First-principles data

Ga4Ba5Se10 in Fmm2, orthorhombic
functional: r²SCAN+rVV10
shear modulus: 23 GPa
elastic modulus (E): 58 GPa